Calculations on an O atom (bonded to 1 In, 1 Ga and 2 Zn; 3.17 Å from the defect) at interstitial H (charge -1; as H on metal; nearest metals Zn at 1.6 Å, In at 2.1 Å, Zn at 2.8 Å, In at 3.0 Å and Ga at 3.3 Å) in am-InGaZnO$_4$ with DFT-r2SCAN (remark: not checked against measurements; a learned potential made the glass; usually not the lowest form at this charge; without the cell's charged background, about 0.2 eV higher per unit of positive charge; with the core hole its sign may differ) yield an initial-state ΔBE(O 1s) vs. the O mean in the defect-free film of 0.45 eV and a defect-induced initial-state shift in the O 1s binding energy of the same atom of 0.09 eV.